Simulation summary

According to DFT (r2SCAN), 3C-aluminium nitride has a formation energy from the elements of -1.6 eV atom⁻¹. Measurements on AlN (P63mc) find a formation enthalpy of -318 kJ/mol (298.15 K).
At the DFT (r2SCAN) level, Sc4SeS5 in Cm shows a formation energy from the elements of -2.2 eV atom⁻¹.